Simulation summary

Formula, Symmetry, experimental value, Method, Remark, Result
orthorhombic Pt₂Cu₅Zn, No. 55, -, r2SCAN meta-GGA, -, computed Eg (with SOC) 0.00 eV
MgAu4Zn5, C2/m, -, r2SCAN meta-GGA, -, interband contribution to ε2 at 3 eV 6.9; interband contribution to ε2 at 5 eV 3.3
Hf2NiGa3, Cm, -, r2SCAN meta-GGA, -, unscreened Drude plasma energy 3.48 eV; lowest of the three principal unscreened plasma energies 3.04 eV; lowest-energy plasmon 16.25 eV; solar absorptance of an opaque sample 47 %; visible light transmittance of a 10 nm film 26 %; hyperbolic window width 0.00 eV
monoclinic K₂InGaBr₄, No. 10, -, r²SCAN+rVV10, -, K 3p orbital occupancy per atom 6.0; occupied K 3p band center relative to the valence band maximum -12.94 eV; In 5s orbital occupancy per atom 1.9; occupied In 5s band center relative to the valence band maximum -2.16 eV; In 5p orbital occupancy per atom 0.8; Ga 4s orbital occupancy per atom 2.0
tetragonal Cs₃RuOF₅, No. 107, -, r²SCAN shifted to the HSE06 gap, -, n(E ⊥ c) at 589 nm 1.58; index of refraction for c-polarized light (589 nm) 1.71
tetragonal CeTiGe, No. 129, -, r2SCAN meta-GGA, -, "color coordinate L* 74; CIELAB a* (+ red, − green) 1; CIELAB b* 0.00; CIE 1976 a,b chroma 1"
orthorhombic CoNiRh, No. 44, -, r2SCAN meta-GGA, -, density of electronic states at εF 0.97 per eV per atom
Na4CuPt3O8, C2/m, -, HSE06 hybrid DFT, -, computed band-gap energy 2.67 eV
Cu2InIrO6, C2/c, -, r2SCAN meta-GGA, -, magnetic moment per atom 0.00 μ_B/atom
Tl2HgSiF6, C2/m, -, r2SCAN meta-GGA, -, formation energy -2.55 eV per atom
Ca8Pt2Sb, C2/m, -, r2SCAN meta-GGA, "metallic, and in good metals electrons carry most of the heat", Pugh's ratio B/G 3.15; longitudinal wave velocity 3.45 km/s; transverse elastic wave velocity vt 1.63 km/s; vm 1.83 km/s; T_Debye 174 K; minimum lattice thermal conductivity 0.38 W/m·K
tetragonal Y₄HfP₅, No. 139, -, r2SCAN meta-GGA, -, computed Eg (with SOC) 0.00 eV
La2Ni3RuSi4, P-4m2, -, r2SCAN meta-GGA, -, La 5d orbital occupancy per atom 2.4; occupied La 5d band center relative to the Fermi level -2.98 eV; La 4f orbital occupancy per atom 0.2; occupied La 4f band center relative to the Fermi level -2.03 eV; Ni 3d orbital occupancy per atom 8.8; occupied Ni 3d band center relative to the Fermi level -2.30 eV
tetragonal AgInBr₄, No. 112, -, r²SCAN+rVV10, -, Pugh's ratio B/G 3.97; longitudinal wave velocity 1.92 km/s; transverse elastic wave velocity vt 0.83 km/s; vm 0.94 km/s; T_Debye 87 K; minimum lattice thermal conductivity 0.19 W/m·K
tetragonal CaAuIn₆, No. 123, -, r2SCAN meta-GGA, -, plasma frequency ωp 5.02 eV; root-mean-square Fermi velocity 9.20 ×10⁵ m/s; ρ0λ product 19.2 ×10⁻¹⁶ Ω m²; lowest free-carrier plasma energy 4.39 eV; maximum plasma frequency 5.31 eV; ρ × λ (best axis) 17.7 ×10⁻¹⁶ Ω m²
Y2Cr2O7, I41/a, -, r²SCAN+U shifted to the HSE06 gap, -, computed blueshift of the absorption onset from the bandgap 0.27 eV; photon energy hν at the 10 per micron onset of direct absorption 2.35 eV; α_dir(589 nm) 0.00 per μm; limiting efficiency of a 0.5-micrometre-thick solar cell based on the direct absorption spectrum 14.6 %
orthorhombic silver(I) perrhenate, No. 31, AgReO4 (I41/a): formation enthalpy = -176 kcal/mol (298 K), r2SCAN meta-GGA, -, formation energy -1.38 eV per atom
SrCo(AsO4)(OH), P212121, -, r²SCAN+U, -, single-crystal elastic constant C44 37.3 GPa; single-crystal elastic constant C55 40.3 GPa; single-crystal elastic constant C66 50.3 GPa
orthorhombic Ag₂CuO₂, No. 71, -, r²SCAN+U, -, density of electronic states at εF 0.13 per eV per atom
triclinic C₁₂H₃₆Br₈N₆O₂Pd₃, No. 2, -, r²SCAN+SOC, -, r2SCAN gap with SOC 1.77 eV
V6AlSb, Amm2, -, r2SCAN meta-GGA, -, saturation magnetization 0.088 T; spin polarisation P(EF) 8 %
monoclinic Sr₂UVO₆, No. 14, -, HSE06 hybrid DFT, -, computed smallest valence-to-conduction band separation at the same k-point 3.03 eV
monoclinic Ti₄Cr₂C₃As₃, No. 15, -, r2SCAN meta-GGA, -, density of electronic states at εF 0.51 per eV per atom
tetragonal Sr₈As₅I, No. 82, -, r²SCAN+rVV10, -, As 4s orbital occupancy per atom 1.8; occupied As 4s band center relative to the valence band maximum -9.13 eV; As 4p orbital occupancy per atom 5.0; occupied As 4p band center relative to the valence band maximum -1.07 eV; I 5p orbital occupancy per atom 5.7; occupied I 5p band center relative to the valence band maximum -4.74 eV
NaCuUTe3, Cmcm, -, HSE06 hybrid DFT, -, computed band-gap energy 1.50 eV
Cs3AcTh2Te6, C2/m, -, r²SCAN+rVV10, -, ρλ along the worst axis 151 ×10⁻¹⁶ Ω m²
trigonal CrCmPoO₆, No. 163, -, HSE06 hybrid DFT, -, computed smallest valence-to-conduction band separation at the same k-point 1.69 eV; computed Eg (with SOC) 1.66 eV
monoclinic K₂Cu₂AuI₆, No. 12, -, r²SCAN+rVV10, -, formation energy -0.63 eV per atom
Bi3InO7, C2221, -, r2SCAN meta-GGA, -, electron effective mass mn* (density of states) 5.9 m₀; effective density of states at the conduction band edge at room temperature 3.6e+20 per cm³; splitting between the lowest and second-lowest conduction bands 0.00 eV; mh* 3.0 m₀; hole density-of-states effective mass 5.4 m₀; effective valence band density of states (300 K) 3.1e+20 per cm³
monoclinic C₁₂H₁₄Cl₄CuF₂N₂, No. 14, -, r²SCAN+rVV10 shifted to the HSE06 gap, -, photon energy hν at the 1 per micron onset of direct absorption 3.27 eV; computed blueshift of the absorption onset from the bandgap 0.50 eV; photon energy hν at the 10 per micron onset of direct absorption 3.27 eV; α_dir(589 nm) 0.00 per μm; limiting efficiency of a 0.5-micrometre-thick solar cell based on the direct absorption spectrum 2.0 %
FeH2C8O8F12, P-1, -, r²SCAN+U+rVV10, -, saturation magnetization 0.13 T
orthorhombic PbS₃O₁₀, No. 60, -, r²SCAN+SOC, -, valence-band spin-splitting energy 0.00 meV; VB spin-splitting coefficient α 0.00 eV Å; conduction-band spin splitting 0.00 meV; k-linear conduction-band spin-splitting coefficient 0.00 eV Å